Compound  Space group  Case  Functional  Surface energy [J/m²]
cubic MoCoSi(110)  F-43m  7.8 Å thick  PET-OMat-S (machine-learned potential)  1.9